cubic cadmium(II) telluride, Ir_Cd defect / r2SCAN+rVV10 with HSE06 band edges (remark: a charge may not be stable) / zero-phonon line (ZPL) for electron capture at q = +2 1.29 eV / E_rel (e⁻ capture at q = +2) 0.25 eV / mean energy of the phonons coupled to electron capture by a center of charge +2 12 meV / lower bound on the HR factor for electron capture at charge +2 20.7 / configuration-coordinate crossing-point barrier for electron capture by the +2 charge state 1.09 eV / luminescence band width at 300 K for capture of an electron by the defect with charge +2 0.27 eV
cubic zinc monosulfide, Bi_Zn defect / DD-RSH-CAM / E_ZPL (hole capture, initial charge 0) 2.86 eV / d_FC (hole capture, initial charge state 0) 0.64 eV / average phonon energy ⟨ħω⟩ for hole trapping at a defect of charge 0 25 meV / classical hole capture barrier from the configuration coordinate diagram (initial charge 0) 1.92 eV / emission peak energy for radiative hole capture in charge state 0 2.22 eV / PL band width W(300 K) for hole capture by the 0 state 0.44 eV
cubic MgZn₇Se₈ [F4̄3m], Cu_Mg defect, alloy with ordered site occupancies / HSE06 (remark: this method missed its lab check on levels) / zero-phonon line (ZPL) for electron capture at q = 0 1.63 eV / E_rel (e⁻ capture at q = 0) 0.21 eV / mean energy of the phonons coupled to electron capture by a center of charge 0 24 meV / lower bound on the HR factor for electron capture at charge 0 8.7 / configuration-coordinate crossing-point barrier for electron capture by the 0 charge state 2.42 eV / luminescence band maximum for radiative capture of an electron by the defect with charge 0 1.42 eV
zinc-blende BP [F-43m], Pt on B's site / r2SCAN with HSE06 band edges / zero-phonon line (ZPL) for electron capture at q = +1 1.08 eV / E_rel (e⁻ capture at q = +1) 0.12 eV / mean energy of the phonons coupled to electron capture by a center of charge +1 60 meV / lower bound on the HR factor for electron capture at charge +1 2.0 / configuration-coordinate crossing-point barrier for electron capture by the +1 charge state 1.87 eV / luminescence band width at 300 K for capture of an electron by the defect with charge +1 0.22 eV
paratellurite (tellurium(IV) oxide), K_Te defect / r2SCAN with HSE06 band edges / zero-phonon line (ZPL) for electron capture at q = +1 2.58 eV / E_rel (e⁻ capture at q = +1) 1.10 eV / mean energy of the phonons coupled to electron capture by a center of charge +1 44 meV / lower bound on the HR factor for electron capture at charge +1 25.1 / configuration-coordinate crossing-point barrier for electron capture by the +1 charge state 0.50 eV / luminescence band width at 300 K for capture of an electron by the defect with charge +1 0.62 eV
rhombohedral barium metatitanate [R3m], Sc_Ti defect / r2SCAN with HSE06 band edges + a polaron self-interaction correction (remark: a charge may not be stable; this method missed its lab check on levels) / zero-phonon line (ZPL) for electron capture at q = 0 3.50 eV / E_rel (e⁻ capture at q = 0) 0.89 eV / mean energy of the phonons coupled to electron capture by a center of charge 0 56 meV / lower bound on the HR factor for electron capture at charge 0 15.9 / configuration-coordinate crossing-point barrier for electron capture by the 0 charge state 1.93 eV / luminescence band width at 300 K for capture of an electron by the defect with charge 0 0.59 eV
cubic GaAl₃P₄ [P4̄3m], Au_Al defect, alloy with ordered site occupancies / DD-RSH-CAM / zero-phonon line (ZPL) for electron capture at q = 0 1.43 eV / E_rel (e⁻ capture at q = 0) 0.18 eV / mean energy of the phonons coupled to electron capture by a center of charge 0 35 meV / lower bound on the HR factor for electron capture at charge 0 5.1 / configuration-coordinate crossing-point barrier for electron capture by the 0 charge state 2.16 eV / luminescence band maximum for radiative capture of an electron by the defect with charge 0 1.25 eV
PbZrO3 [Pbam], interstitial Pt / r2SCAN with HSE06 band edges (remark: a lower state may be missing) / E_ZPL (hole capture, initial charge +1) 2.24 eV / d_FC (hole capture, initial charge state +1) 1.29 eV / PL band width W(300 K) for hole capture by the +1 state 0.63 eV
YAG (yttrium aluminium garnet), Cd_Al defect, Wyckoff 16a site, 6-fold coordinated by O, mean neighbour distance 1.92 Å / HSE06 (remark: a lower state may be missing; not checked against measurements) / zero-phonon line (ZPL) for electron capture at q = 0 5.17 eV / E_rel (e⁻ capture at q = 0) 0.83 eV / mean energy of the phonons coupled to electron capture by a center of charge 0 76 meV / lower bound on the HR factor for electron capture at charge 0 10.9 / configuration-coordinate crossing-point barrier for electron capture by the 0 charge state 5.69 eV / luminescence band maximum for radiative capture of an electron by the defect with charge 0 4.34 eV
cubic strontium titanium trioxide [Pm3̄m], Mn_Sr defect / HSE06 (remark: this method missed its lab check on levels) / E_ZPL (hole capture, initial charge 0) 1.83 eV / d_FC (hole capture, initial charge state 0) 1.73 eV / classical hole capture barrier from the configuration coordinate diagram (initial charge 0) 0.00 eV
tetragonal Al₂SbAs [P4̄m2], Co_Al defect, alloy with ordered site occupancies / HSE06 (remark: this method missed its lab check on levels) / zero-phonon line (ZPL) for electron capture at q = 0 1.02 eV / E_rel (e⁻ capture at q = 0) 0.18 eV / mean energy of the phonons coupled to electron capture by a center of charge 0 34 meV / lower bound on the HR factor for electron capture at charge 0 5.4 / configuration-coordinate crossing-point barrier for electron capture by the 0 charge state 0.96 eV / luminescence band maximum for radiative capture of an electron by the defect with charge 0 0.84 eV
cubic In₃AlAs₄ [P4̄3m], Sr_Al defect, alloy with ordered site occupancies / HSE06 (remark: not checked against measurements) / zero-phonon line (ZPL) for electron capture at q = 0 0.74 eV / E_rel (e⁻ capture at q = 0) 0.15 eV / mean energy of the phonons coupled to electron capture by a center of charge 0 18 meV / lower bound on the HR factor for electron capture at charge 0 8.2 / configuration-coordinate crossing-point barrier for electron capture by the 0 charge state 0.58 eV / luminescence band maximum for radiative capture of an electron by the defect with charge 0 0.59 eV
zircon-type hafnium(IV) silicate, Pb_Hf defect / r2SCAN with HSE06 band edges (remark: may be too deep; a charge may not be stable) / E_ZPL (hole capture, initial charge -2) 3.70 eV / d_FC (hole capture, initial charge state -2) 0.96 eV / average phonon energy ⟨ħω⟩ for hole trapping at a defect of charge -2 79 meV / lower limit of the Huang-Rhys parameter for hole capture at q = -2 12.2 / classical hole capture barrier from the configuration coordinate diagram (initial charge -2) 1.94 eV / PL band width W(300 K) for hole capture by the -2 state 0.68 eV
cubic scandium sesquioxide, Ni_Sc defect, Wyckoff 8a site, 6-fold coordinated by O, mean neighbour distance 2.12 Å / DD-RSH-CAM (remark: this method missed its lab check on levels) / zero-phonon line (ZPL) for electron capture at q = 0 5.25 eV / E_rel (e⁻ capture at q = 0) 1.15 eV / mean energy of the phonons coupled to electron capture by a center of charge 0 73 meV / lower bound on the HR factor for electron capture at charge 0 15.8 / configuration-coordinate crossing-point barrier for electron capture by the 0 charge state 3.65 eV / luminescence band maximum for radiative capture of an electron by the defect with charge 0 4.10 eV
cubic InAl₃As₄ [P4̄3m], Coᵢ defect, alloy with ordered site occupancies / r2SCAN with HSE06 band edges (remark: a lower state may be missing) / E_ZPL (hole capture, initial charge 0) 1.60 eV / d_FC (hole capture, initial charge state 0) 0.43 eV / PL band width W(300 K) for hole capture by the 0 state 0.36 eV
wurtzite beryllium monoxide, Pdᵢ defect / HSE06 (remark: a lower state may be missing; this method missed its lab check on levels) / zero-phonon line (ZPL) for electron capture at q = +1 5.51 eV / E_rel (e⁻ capture at q = +1) 1.33 eV / mean energy of the phonons coupled to electron capture by a center of charge +1 95 meV / configuration-coordinate crossing-point barrier for electron capture by the +1 charge state 3.29 eV / luminescence band maximum for radiative capture of an electron by the defect with charge +1 4.18 eV / luminescence band width at 300 K for capture of an electron by the defect with charge +1 0.86 eV